Simulation summary

According to r²SCAN+rVV10, SF4 on 1 ML fcc-site H preadsorbed on Ru(0001) (coverage 0.99 per nm², intact) has a shortest nonbonded S···Ru distance between adsorbate S and surface Ru of 3.70 Å and a largest change in S–F bond distance upon adsorption of 0.007 Å.